Relaxed structures from a DFT study of S on N's site at the perfect basal screw dislocation in AlN (P63mc)

They can include metastable forms and reference structures, such as a clean host or a free molecule. Learned potentials proposed many of the starting structures, and made any amorphous part.

The defect in the perfect supercell (Al288N287S), relaxed in r2SCAN:
576
Lattice="16.144 -14.9349 0 16.144 14.9349 0 0 0 12.4276" pbc="T T T"
N 17.905 -13.008 0
Al 14.342 -12.456 0
N 14.351 -10.559 0
N 19.731 -10.564 0
Al 12.555 -9.971 0
Al 17.936 -9.962 0
N 12.559 -8.072 0
N 17.939 -8.066 0
N 23.319 -8.061 0
Al 8.976 -7.489 0
Al 14.35 -7.477 0
Al 19.731 -7.473 0
N 8.976 -5.588 0
N 14.353 -5.579 0
N 19.732 -5.576 0
N 25.111 -5.579 0
Al 7.185 -5.008 0
Al 12.56 -4.993 0
Al 17.938 -4.987 0
Al 23.317 -4.989 0
N 7.174 -3.1 0
N 12.56 -3.094 0
N 17.938 -3.089 0
N 23.316 -3.091 0
N 28.692 -3.097 0
Al 3.587 -2.925 0
Al 8.975 -2.509 0
Al 14.353 -2.503 0
Al 19.731 -2.5 0
Al 25.109 -2.504 0
S 3.585 -0.663 0
N 8.976 -0.607 0
N 14.354 -0.604 0
N 19.732 -0.601 0
N 25.109 -0.604 0
N 30.48 -0.607 0
Al 7.191 -0.013 0
Al 12.562 -0.017 0
Al 17.939 -0.014 0
Al 23.316 -0.014 0
Al 28.683 -0.017 0
Al 1.502 0.086 0
N 7.175 1.888 0
N 12.557 1.883 0
N 17.938 1.887 0
N 23.318 1.886 0
N 28.696 1.883 0
Al 3.587 2.476 0
Al 8.977 2.476 0
Al 14.35 2.471 0
Al 19.731 2.474 0
Al 25.113 2.471 0
N 8.969 4.375 0
N 14.347 4.37 0
N 19.731 4.377 0
N 25.116 4.369 0
Al 7.182 4.982 0
Al 12.554 4.96 0
Al 17.937 4.961 0
Al 23.324 4.953 0
N 12.552 6.86 0
N 17.937 6.869 0
N 23.327 6.851 0
Al 14.345 7.444 0
Al 19.731 7.45 0
Al 8.97 7.459 0
N 14.345 9.345 0
N 19.731 9.386 0
Al 12.549 9.937 0
Al 17.886 9.872 0
N 17.893 11.768 0
Al 14.338 12.422 0
N 15.239 -13.05 1.556
Al 17.022 -12.427 1.573
N 11.661 -10.562 1.554
N 17.037 -10.543 1.559
Al 15.24 -9.96 1.555
Al 20.629 -9.961 1.554
N 9.87 -8.076 1.554
N 15.247 -8.065 1.553
N 20.628 -8.066 1.553
Al 11.663 -7.484 1.554
Al 17.04 -7.475 1.553
Al 22.422 -7.474 1.554
N 6.3 -5.608 1.557
N 11.665 -5.584 1.554
N 17.042 -5.578 1.553
N 22.421 -5.577 1.554
Al 9.872 -4.999 1.554
Al 15.249 -4.99 1.554
Al 20.628 -4.987 1.553
Al 26.006 -4.992 1.554
N 4.509 -3.168 1.59
N 9.87 -3.098 1.553
N 15.249 -3.091 1.553
N 20.627 -3.089 1.553
N 26.005 -3.093 1.554
Al 6.29 -2.525 1.562
Al 11.665 -2.507 1.553
Al 17.042 -2.501 1.553
Al 22.421 -2.501 1.553
Al 27.797 -2.507 1.555
N 0.842 -0.613 1.578
N 6.328 -0.613 1.583
N 11.667 -0.607 1.553
N 17.043 -0.602 1.553
N 22.421 -0.602 1.553
N 27.796 -0.607 1.556
Al 9.878 -0.017 1.554
Al 15.25 -0.015 1.553
Al 20.628 -0.014 1.553
Al 26.003 -0.017 1.554
Al 31.336 -0.016 1.577
N 4.501 1.927 1.579
N 9.867 1.883 1.554
N 15.248 1.885 1.553
N 20.628 1.887 1.553
N 26.008 1.883 1.554
Al 6.306 2.508 1.557
Al 11.663 2.473 1.554
Al 17.041 2.473 1.553
Al 22.421 2.472 1.554
Al 27.8 2.474 1.554
N 6.285 4.393 1.554
N 11.658 4.372 1.554
N 17.039 4.374 1.552
N 22.422 4.374 1.554
Al 9.867 4.966 1.554
Al 15.242 4.955 1.554
Al 20.629 4.96 1.553
Al 26.012 4.96 1.554
N 9.863 6.864 1.553
N 15.239 6.854 1.554
N 20.629 6.869 1.552
Al 17.031 7.43 1.563
Al 22.436 7.43 1.555
Al 11.656 7.451 1.554
N 17.025 9.327 1.568
N 11.655 9.35 1.554
Al 15.232 9.93 1.558
Al 20.655 9.871 1.596
N 15.234 11.832 1.556
Al 17.025 12.41 1.556
Al 4.631 0.086 1.799
N 17.939 -13.048 3.104
Al 14.341 -12.456 3.112
N 14.35 -10.559 3.108
N 19.728 -10.542 3.112
Al 12.555 -9.971 3.108
Al 17.934 -9.953 3.113
N 12.559 -8.072 3.107
N 17.937 -8.06 3.108
N 23.318 -8.064 3.109
Al 8.975 -7.49 3.109
Al 14.351 -7.479 3.108
Al 19.732 -7.473 3.107
N 8.979 -5.589 3.109
N 14.354 -5.581 3.107
N 19.732 -5.577 3.107
N 25.11 -5.58 3.107
Al 7.189 -5.006 3.113
Al 12.56 -4.994 3.107
Al 17.938 -4.988 3.107
Al 23.317 -4.989 3.107
N 7.186 -3.104 3.112
N 12.56 -3.095 3.106
N 17.938 -3.09 3.106
N 23.316 -3.091 3.107
N 28.692 -3.098 3.109
Al 3.591 -2.526 3.116
Al 8.982 -2.513 3.111
Al 14.354 -2.504 3.107
Al 19.731 -2.501 3.107
Al 25.109 -2.504 3.108
N 8.996 -0.611 3.115
N 14.355 -0.604 3.107
N 19.732 -0.602 3.106
N 25.109 -0.604 3.108
N 30.47 -0.612 3.122
Al 1.786 -0.014 3.114
Al 7.225 -0.016 3.135
Al 12.563 -0.017 3.107
Al 17.939 -0.014 3.106
Al 23.316 -0.015 3.107
Al 28.681 -0.017 3.114
N 7.183 1.885 3.11
N 12.558 1.883 3.107
N 17.938 1.886 3.106
N 23.318 1.885 3.106
N 28.695 1.883 3.108
Al 3.578 2.508 3.128
Al 8.98 2.479 3.11
Al 14.351 2.471 3.107
Al 19.732 2.472 3.106
Al 25.112 2.471 3.107
N 8.97 4.377 3.108
N 14.348 4.37 3.108
N 19.732 4.374 3.106
N 25.116 4.37 3.107
Al 7.18 4.976 3.112
Al 12.555 4.961 3.107
Al 17.936 4.952 3.109
Al 23.322 4.954 3.11
N 12.552 6.86 3.107
N 17.934 6.85 3.111
N 23.326 6.853 3.111
Al 14.344 7.446 3.109
Al 19.727 7.429 3.117
Al 8.969 7.457 3.107
N 14.342 9.346 3.111
N 19.724 9.326 3.124
Al 12.548 9.937 3.109
Al 17.933 9.926 3.111
N 17.939 11.835 3.103
Al 14.338 12.422 3.112
N 3.59 -0.614 3.155
N 15.245 -13.052 4.66
Al 17.036 -12.458 4.664
N 11.661 -10.563 4.661
N 17.041 -10.56 4.661
Al 15.246 -9.968 4.662
Al 20.631 -9.957 4.664
N 9.871 -8.076 4.661
N 15.249 -8.07 4.66
N 20.629 -8.062 4.661
Al 11.663 -7.485 4.661
Al 17.04 -7.473 4.662
Al 22.422 -7.473 4.662
N 6.281 -5.592 4.661
N 11.666 -5.585 4.661
N 17.042 -5.577 4.661
N 22.421 -5.577 4.661
Al 9.874 -4.999 4.662
Al 15.249 -4.99 4.66
Al 20.628 -4.987 4.66
Al 26.005 -4.993 4.661
N 4.49 -3.106 4.665
N 9.875 -3.1 4.662
N 15.25 -3.092 4.66
N 20.627 -3.089 4.66
N 26.004 -3.094 4.661
Al 6.286 -2.515 4.664
Al 11.668 -2.507 4.661
Al 17.043 -2.502 4.66
Al 22.42 -2.502 4.66
Al 27.796 -2.507 4.662
N 0.891 -0.608 4.66
N 6.286 -0.608 4.665
N 11.672 -0.607 4.662
N 17.043 -0.603 4.66
N 22.42 -0.603 4.66
N 27.793 -0.608 4.665
Al 4.492 -0.016 4.699
Al 9.886 -0.016 4.667
Al 15.251 -0.016 4.66
Al 20.627 -0.015 4.66
Al 26.002 -0.016 4.662
Al 31.382 -0.018 4.665
N 4.487 1.885 4.664
N 9.871 1.883 4.662
N 15.248 1.883 4.66
N 20.628 1.885 4.66
N 26.007 1.883 4.661
Al 6.284 2.48 4.663
Al 11.665 2.474 4.661
Al 17.041 2.47 4.661
Al 22.422 2.47 4.661
Al 27.799 2.473 4.662
N 6.278 4.378 4.66
N 11.659 4.373 4.661
N 17.039 4.369 4.662
N 22.424 4.369 4.662
Al 9.867 4.966 4.662
Al 15.245 4.958 4.661
Al 20.63 4.953 4.663
Al 26.011 4.96 4.661
N 9.863 6.864 4.661
N 15.244 6.859 4.661
N 20.632 6.852 4.664
Al 17.037 7.444 4.663
Al 22.426 7.441 4.662
Al 11.656 7.451 4.661
N 17.036 9.346 4.662
N 11.654 9.35 4.662
Al 15.242 9.935 4.662
Al 20.632 9.927 4.668
N 15.245 11.836 4.66
Al 17.037 12.424 4.661
N 17.939 -13.052 6.214
Al 14.346 -12.461 6.214
N 14.351 -10.562 6.214
N 19.731 -10.554 6.214
Al 12.557 -9.972 6.214
Al 17.936 -9.964 6.214
N 12.56 -8.073 6.214
N 17.938 -8.067 6.214
N 23.317 -8.069 6.214
Al 8.973 -7.489 6.214
Al 14.352 -7.48 6.214
Al 19.731 -7.473 6.214
N 8.974 -5.589 6.214
N 14.355 -5.582 6.214
N 19.731 -5.576 6.214
N 25.109 -5.581 6.214
Al 7.182 -5.003 6.214
Al 12.562 -4.995 6.214
Al 17.938 -4.987 6.214
Al 23.317 -4.988 6.214
N 7.183 -3.102 6.214
N 12.563 -3.096 6.214
N 17.938 -3.089 6.214
N 23.316 -3.09 6.214
N 28.697 -3.096 6.214
Al 3.587 -2.519 6.214
Al 8.979 -2.511 6.214
Al 14.355 -2.504 6.214
Al 19.731 -2.501 6.214
Al 25.108 -2.504 6.214
N 3.58 -0.616 6.214
N 8.98 -0.608 6.214
N 14.358 -0.605 6.214
N 19.732 -0.602 6.214
N 25.107 -0.605 6.214
N 30.488 -0.609 6.214
Al 1.786 -0.018 6.214
Al 7.192 -0.017 6.214
Al 12.568 -0.016 6.214
Al 17.939 -0.016 6.214
Al 23.315 -0.016 6.214
Al 28.693 -0.018 6.214
N 7.18 1.883 6.214
N 12.56 1.883 6.214
N 17.937 1.883 6.214
N 23.318 1.883 6.214
N 28.699 1.882 6.214
Al 3.585 2.485 6.214
Al 8.975 2.476 6.214
Al 14.353 2.472 6.214
Al 19.731 2.469 6.214
Al 25.111 2.472 6.214
N 8.969 4.375 6.214
N 14.349 4.372 6.214
N 19.73 4.368 6.214
N 25.114 4.371 6.214
Al 7.177 4.969 6.214
Al 12.556 4.962 6.214
Al 17.937 4.956 6.214
Al 23.321 4.957 6.214
N 12.553 6.861 6.214
N 17.937 6.857 6.214
N 23.323 6.857 6.214
Al 14.346 7.448 6.214
Al 19.731 7.44 6.214
Al 8.967 7.455 6.214
N 14.346 9.348 6.214
N 19.729 9.342 6.214
Al 12.551 9.938 6.214
Al 17.935 9.932 6.214
N 17.936 11.835 6.214
Al 14.345 12.425 6.214
Al 4.492 -0.016 7.729
N 15.245 -13.052 7.768
Al 17.036 -12.458 7.764
N 11.661 -10.563 7.767
N 17.041 -10.56 7.767
Al 15.246 -9.968 7.766
Al 20.631 -9.957 7.763
N 9.871 -8.076 7.766
N 15.249 -8.07 7.767
N 20.629 -8.062 7.766
Al 11.663 -7.485 7.766
Al 17.04 -7.473 7.766
Al 22.422 -7.473 7.766
N 6.282 -5.592 7.767
N 11.666 -5.585 7.767
N 17.042 -5.577 7.767
N 22.421 -5.577 7.767
Al 9.874 -4.999 7.765
Al 15.249 -4.99 7.767
Al 20.628 -4.987 7.767
Al 26.006 -4.993 7.766
N 4.49 -3.106 7.763
N 9.875 -3.099 7.765
N 15.25 -3.092 7.768
N 20.627 -3.089 7.767
N 26.004 -3.094 7.766
Al 6.286 -2.515 7.763
Al 11.668 -2.507 7.766
Al 17.043 -2.502 7.768
Al 22.42 -2.502 7.768
Al 27.796 -2.507 7.765
N 0.891 -0.608 7.768
N 6.286 -0.608 7.763
N 11.672 -0.607 7.765
N 17.043 -0.603 7.768
N 22.42 -0.603 7.768
N 27.793 -0.608 7.763
Al 9.886 -0.016 7.761
Al 15.251 -0.016 7.768
Al 20.627 -0.015 7.768
Al 26.002 -0.016 7.766
Al 31.382 -0.018 7.763
N 4.487 1.886 7.764
N 9.871 1.883 7.766
N 15.248 1.883 7.767
N 20.628 1.885 7.768
N 26.007 1.883 7.766
Al 6.284 2.48 7.764
Al 11.665 2.474 7.766
Al 17.041 2.47 7.767
Al 22.422 2.47 7.767
Al 27.799 2.473 7.765
N 6.278 4.378 7.768
N 11.659 4.373 7.767
N 17.039 4.369 7.766
N 22.424 4.369 7.766
Al 9.867 4.966 7.766
Al 15.245 4.958 7.767
Al 20.63 4.953 7.765
Al 26.011 4.96 7.767
N 9.863 6.864 7.767
N 15.244 6.859 7.767
N 20.632 6.852 7.764
Al 17.037 7.444 7.765
Al 22.426 7.441 7.766
Al 11.656 7.451 7.766
N 17.036 9.346 7.765
N 11.654 9.35 7.766
Al 15.242 9.935 7.766
Al 20.632 9.927 7.76
N 15.245 11.836 7.767
Al 17.037 12.424 7.767
N 17.938 -13.048 9.323
Al 14.341 -12.456 9.315
N 14.35 -10.559 9.32
N 19.728 -10.542 9.316
Al 12.555 -9.971 9.32
Al 17.934 -9.953 9.315
N 12.559 -8.072 9.32
N 17.937 -8.06 9.319
N 23.318 -8.064 9.319
Al 8.975 -7.49 9.319
Al 14.351 -7.479 9.319
Al 19.732 -7.473 9.32
N 8.979 -5.589 9.319
N 14.354 -5.581 9.32
N 19.732 -5.576 9.321
N 25.11 -5.58 9.321
Al 7.189 -5.006 9.315
Al 12.56 -4.994 9.32
Al 17.938 -4.988 9.321
Al 23.317 -4.989 9.321
N 7.186 -3.104 9.315
N 12.56 -3.095 9.321
N 17.938 -3.09 9.321
N 23.316 -3.091 9.321
N 28.692 -3.098 9.319
Al 3.591 -2.526 9.312
Al 8.982 -2.513 9.317
Al 14.354 -2.504 9.321
Al 19.731 -2.501 9.321
Al 25.109 -2.504 9.32
N 3.59 -0.614 9.273
N 8.996 -0.611 9.312
N 14.355 -0.604 9.321
N 19.732 -0.602 9.321
N 25.109 -0.604 9.32
N 30.471 -0.612 9.306
Al 1.786 -0.013 9.314
Al 7.225 -0.016 9.293
Al 12.563 -0.017 9.321
Al 17.939 -0.014 9.321
Al 23.316 -0.015 9.321
Al 28.681 -0.017 9.314
N 7.183 1.885 9.317
N 12.558 1.883 9.321
N 17.938 1.886 9.321
N 23.318 1.885 9.321
N 28.695 1.883 9.319
Al 3.578 2.508 9.3
Al 8.98 2.479 9.318
Al 14.351 2.471 9.32
Al 19.732 2.472 9.321
Al 25.112 2.471 9.32
N 8.97 4.377 9.32
N 14.348 4.37 9.32
N 19.732 4.374 9.322
N 25.116 4.37 9.321
Al 7.18 4.976 9.316
Al 12.555 4.961 9.32
Al 17.936 4.952 9.318
Al 23.322 4.954 9.318
N 12.552 6.86 9.32
N 17.934 6.85 9.316
N 23.326 6.853 9.316
Al 14.344 7.446 9.319
Al 19.727 7.429 9.31
Al 8.969 7.457 9.32
N 14.342 9.346 9.317
N 19.724 9.326 9.304
Al 12.548 9.937 9.319
Al 17.933 9.926 9.316
N 17.939 11.835 9.325
Al 14.338 12.422 9.316
Al 4.631 0.086 10.629
N 4.509 -3.168 10.837
N 0.842 -0.613 10.85
N 6.328 -0.613 10.845
N 4.501 1.927 10.848
Al 20.655 9.871 10.832
N 15.239 -13.05 10.871
Al 17.022 -12.427 10.854
N 11.661 -10.562 10.874
N 17.037 -10.543 10.869
Al 15.24 -9.96 10.873
Al 20.629 -9.961 10.874
N 9.87 -8.076 10.874
N 15.247 -8.065 10.874
N 20.628 -8.066 10.875
Al 11.663 -7.484 10.874
Al 17.04 -7.475 10.874
Al 22.422 -7.474 10.873
N 6.3 -5.608 10.87
N 11.665 -5.584 10.874
N 17.042 -5.578 10.875
N 22.421 -5.577 10.874
Al 9.872 -4.999 10.874
Al 15.249 -4.99 10.874
Al 20.628 -4.987 10.874
Al 26.006 -4.992 10.874
N 9.87 -3.098 10.875
N 15.249 -3.091 10.874
N 20.627 -3.089 10.874
N 26.005 -3.093 10.874
Al 6.29 -2.525 10.866
Al 11.665 -2.507 10.874
Al 17.042 -2.501 10.874
Al 22.421 -2.501 10.874
Al 27.797 -2.507 10.873
N 11.667 -0.607 10.874
N 17.043 -0.602 10.875
N 22.421 -0.602 10.874
N 27.796 -0.607 10.872
Al 9.878 -0.017 10.874
Al 15.25 -0.015 10.874
Al 20.628 -0.014 10.874
Al 26.003 -0.017 10.873
Al 31.336 -0.016 10.851
N 9.867 1.883 10.873
N 15.248 1.885 10.874
N 20.628 1.887 10.875
N 26.008 1.883 10.874
Al 6.306 2.508 10.87
Al 11.663 2.473 10.874
Al 17.041 2.473 10.875
Al 22.421 2.472 10.874
Al 27.8 2.474 10.873
N 6.285 4.393 10.874
N 11.658 4.372 10.874
N 17.039 4.374 10.876
N 22.422 4.374 10.873
Al 9.867 4.966 10.874
Al 15.242 4.955 10.874
Al 20.629 4.96 10.875
Al 26.012 4.96 10.874
N 9.863 6.864 10.874
N 15.239 6.854 10.873
N 20.629 6.869 10.875
Al 17.031 7.43 10.865
Al 22.436 7.43 10.872
Al 11.656 7.451 10.874
N 17.025 9.327 10.859
N 11.655 9.35 10.874
Al 15.232 9.93 10.869
N 15.234 11.832 10.872
Al 17.025 12.41 10.872
